Computed values

defect complex of Sn_In and H near the interface of amorphous HfO2 on amorphous In2O3, 0.3 Å into the amorphous In2O3 from interface 1 by TASK (remark: one site in one model; one charge is only metastable; the glass itself may hold the carrier; its depth differs with its charge; the same calculation in HSE06 missed its lab check) => E(+2/+1) − E_V, with E_V of amorphous In2O3 2.80 eV, E(+2/0) − E_V, with E_V of amorphous In2O3 2.30 eV